Computed values

1. bismuth(III) bromide (BiBr3) (C2/m): rev-vdW-DF2 lowest optical phonon frequency at Γ (imaginary shown as negative) 34.45 cm⁻¹
2. Ni2Ga2Al (P-3m1), -0.5% biaxial strain in the (0001) plane: HSE06 (remark: without LO-TO splitting) highest-frequency Γ mode without LO–TO splitting 360 cm⁻¹
3. SrGaTaO5 (C2/c): SevenNet-l3i5 (machine-learned potential) lowest optical phonon frequency at Γ (imaginary shown as negative) 64.52 cm⁻¹
4. Ni2Ga2Sn (P-3m1): HSE06 (remark: without LO-TO splitting) highest-frequency Γ mode without LO–TO splitting 257 cm⁻¹